- monoclinic SrMg$_3$Ga$_2$ (C2/m, #12): DFT-r2SCAN V$_{zz}$ at the Sr nucleus 1.37 ×10²¹ V/m², EFG asymmetry parameter η at the Sr site 0.74, unsigned quadrupole coupling constant (QCC) of Sr 10.1 MHz, highest ν$_{NQR}$(Sr) 1.61 MHz
- tetragonal MgMoNi$_{14}$ (P4/mmm, #123): DFT-r2SCAN V$_{zz}$ at the Mg nucleus 0.05 ×10²¹ V/m², EFG asymmetry parameter η at the Mg site 0.00, unsigned quadrupole coupling constant (QCC) of Mg 0.251 MHz, highest ν$_{NQR}$(Mg) 0.075 MHz, V$_{zz}$ at the Mo nucleus -0.43 ×10²¹ V/m², EFG asymmetry parameter η at the Mo site 0.00